Computed values

- CrHfNbO6 (P42nm): r2SCAN+U Cr-projected mean phonon frequency 303 cm-1, Hf-projected mean phonon frequency 147 cm-1, Nb-projected mean phonon frequency 241 cm-1, O-projected mean phonon frequency 451 cm-1
- Y₅Ge₄ (Cmce): r2SCAN meta-GGA Y-projected mean phonon frequency 133 cm-1, Ge-projected mean phonon frequency 141 cm-1
- Gd₂VO₄(AsO₄) (I4̄m2): r2SCAN meta-GGA Gd-projected mean phonon frequency 137 cm-1, V-projected mean phonon frequency 432 cm-1, As-projected mean phonon frequency 338 cm-1, O-projected mean phonon frequency 440 cm-1
- LaScSi (I4/mmm): r2SCAN meta-GGA La-projected mean phonon frequency 96 cm-1, Sc-projected mean phonon frequency 166 cm-1, Si-projected mean phonon frequency 221 cm-1
- FeNbS₅ (P2₁/m): r2SCAN+rVV10 Fe-projected mean phonon frequency 164 cm-1, Nb-projected mean phonon frequency 212 cm-1, S-projected mean phonon frequency 258 cm-1
- gadolinium oxytelluride (Gd₂O₂Te) (I4/mmm): r2SCAN meta-GGA Gd-projected mean phonon frequency 129 cm-1, O-projected mean phonon frequency 413 cm-1, Te-projected mean phonon frequency 84 cm-1
- uranous-uranic oxide (U₃O₈) (Cmcm): r2SCAN+U U-projected mean phonon frequency 153 cm-1, O-projected mean phonon frequency 348 cm-1
- Hg₂NpO₄ (P1̄): r2SCAN+rVV10 Hg-projected mean phonon frequency 80 cm-1, Np-projected mean phonon frequency 154 cm-1, O-projected mean phonon frequency 361 cm-1
- Li₈NbO₆ (P1̄): r2SCAN meta-GGA Li-projected mean phonon frequency 443 cm-1, Nb-projected mean phonon frequency 229 cm-1, O-projected mean phonon frequency 397 cm-1
- Y₂MoO₆ (I4₁/acd): r2SCAN meta-GGA Y-projected mean phonon frequency 186 cm-1, Mo-projected mean phonon frequency 273 cm-1, O-projected mean phonon frequency 436 cm-1
- CuFe₂Rh₃S₈ (R3m): r2SCAN meta-GGA Cu-projected mean phonon frequency 144 cm-1, Fe-projected mean phonon frequency 184 cm-1, Rh-projected mean phonon frequency 185 cm-1, S-projected mean phonon frequency 287 cm-1
- W(PO₄)F (C2/c): r2SCAN+U W-projected mean phonon frequency 176 cm-1, P-projected mean phonon frequency 653 cm-1, O-projected mean phonon frequency 523 cm-1, F-projected mean phonon frequency 325 cm-1
- C₆H₁₂N₂S₂ (P2₁/c): r2SCAN+rVV10 C-projected mean phonon frequency 797 cm-1, H-projected mean phonon frequency 1715 cm-1, N-projected mean phonon frequency 711 cm-1, S-projected mean phonon frequency 268 cm-1
- Na2HfSi2O7 (P-1): r2SCAN meta-GGA Na-projected mean phonon frequency 169 cm-1, Hf-projected mean phonon frequency 163 cm-1, Si-projected mean phonon frequency 599 cm-1, O-projected mean phonon frequency 489 cm-1
- BaSrF₄ (P4/mmm): r2SCAN meta-GGA Ba-projected mean phonon frequency 114 cm-1, Sr-projected mean phonon frequency 138 cm-1, F-projected mean phonon frequency 232 cm-1
- K2ThSeS2 (C2/m): r2SCAN+rVV10 K-projected mean phonon frequency 122 cm-1, Th-projected mean phonon frequency 100 cm-1, Se-projected mean phonon frequency 129 cm-1, S-projected mean phonon frequency 203 cm-1
- ZnBe₃O₄ (I4̄2m): r2SCAN meta-GGA Zn-projected mean phonon frequency 218 cm-1, Be-projected mean phonon frequency 638 cm-1, O-projected mean phonon frequency 531 cm-1
- MnSc₂Se₂S₂ (Cm): r2SCAN meta-GGA Mn-projected mean phonon frequency 129 cm-1, Sc-projected mean phonon frequency 208 cm-1, Se-projected mean phonon frequency 145 cm-1, S-projected mean phonon frequency 231 cm-1
- CsNi(CN)₂Cl (I4/mmm): r2SCAN meta-GGA Cs-projected mean phonon frequency 46 cm-1, Ni-projected mean phonon frequency 229 cm-1, C-projected mean phonon frequency 717 cm-1, N-projected mean phonon frequency 576 cm-1, Cl-projected mean phonon frequency 135 cm-1
- BaZn₂Al₂ (I4/mmm): r2SCAN meta-GGA Ba-projected mean phonon frequency 94 cm-1, Zn-projected mean phonon frequency 122 cm-1, Al-projected mean phonon frequency 199 cm-1
- NaLa6OsI12 (R-3): r2SCAN+rVV10 average phonon frequency 85 cm-1, Debye temperature from the mean phonon frequency 163 K, largest gap in the phonon spectrum 0 cm-1, zero-point energy (ZPE) 15.8 meV per atom, mass-specific isochoric heat capacity at 298 K 0.191 J/(g K)
- SrLaAl₃O₇ (Cmm2): r2SCAN meta-GGA Sr-projected mean phonon frequency 135 cm-1, La-projected mean phonon frequency 131 cm-1, Al-projected mean phonon frequency 488 cm-1, O-projected mean phonon frequency 456 cm-1
- KRhF₆ (R3̄): r2SCAN meta-GGA K-projected mean phonon frequency 99 cm-1, Rh-projected mean phonon frequency 285 cm-1, F-projected mean phonon frequency 299 cm-1
- ZnFeGaO4 (Imma): r2SCAN+U Zn-projected mean phonon frequency 187 cm-1, Fe-projected mean phonon frequency 257 cm-1, Ga-projected mean phonon frequency 232 cm-1, O-projected mean phonon frequency 461 cm-1
- BaYCoMnO₅ (Cm): r2SCAN+U average phonon frequency 276 cm-1, Debye temperature from the mean phonon frequency 530 K, largest gap in the phonon spectrum 0 cm-1, zero-point energy (ZPE) 51.4 meV per atom, mass-specific isochoric heat capacity at 298 K 0.451 J/(g K)
- TiCu2P (I41/amd): r2SCAN meta-GGA Ti-projected mean phonon frequency 225 cm-1, Cu-projected mean phonon frequency 171 cm-1, P-projected mean phonon frequency 308 cm-1
- BaV₂SiO₈ (P3̄): r2SCAN meta-GGA Ba-projected mean phonon frequency 84 cm-1, V-projected mean phonon frequency 435 cm-1, Si-projected mean phonon frequency 473 cm-1, O-projected mean phonon frequency 465 cm-1
- GaOCl (Pmmn): r2SCAN+rVV10 Ga-projected mean phonon frequency 216 cm-1, O-projected mean phonon frequency 470 cm-1, Cl-projected mean phonon frequency 202 cm-1
- C₄H₄BrCsN₂O₃ (P2₁/c): r2SCAN+rVV10 Cs-projected mean phonon frequency 61 cm-1, C-projected mean phonon frequency 937 cm-1, O-projected mean phonon frequency 495 cm-1, N-projected mean phonon frequency 751 cm-1, H-projected mean phonon frequency 1672 cm-1, Br-projected mean phonon frequency 77 cm-1
- CaGa₂Se₂S₂ (Cccm): r2SCAN meta-GGA Ca-projected mean phonon frequency 125 cm-1, Ga-projected mean phonon frequency 181 cm-1, Se-projected mean phonon frequency 149 cm-1, S-projected mean phonon frequency 238 cm-1
- FeCo₄Al₅ (P4/mmm): r2SCAN meta-GGA Fe-projected mean phonon frequency 210 cm-1, Co-projected mean phonon frequency 231 cm-1, Al-projected mean phonon frequency 328 cm-1
- cubic tricopper nitride: r2SCAN meta-GGA average phonon frequency 263 cm-1, Debye temperature from the mean phonon frequency 505 K, largest gap in the phonon spectrum 249 cm-1, zero-point energy (ZPE) 49.0 meV per atom, mass-specific isochoric heat capacity at 298 K 0.408 J/(g K)